LC-ωPBE predicts that Cs3RbCd2Sn2Te8 (space group P222) (remark: doubtful: it includes the strain energy of another functional's geometry) has an energy relative to the composition-weighted average of Rb₂CdSnTe₄ and Cs₂CdSnTe₄ in their I4̄2m forms of 1.820 meV per atom.